The removal of one surface atom as SiH3(g) on H-terminated Si(110) (one H per top Si atom) with 4.8 H per nm² additionally adsorbed (periodic surface cell, 1.25 nm² in area) was studied in rev-vdW-DF2//r2SCAN+rVV10 (remark: not checked against measurements; a rebuilt layer, which a real surface needn't reach; an upper bound), where its energy of removal at the most favourable site found, using surface ligands where any are needed equals 2.80 eV.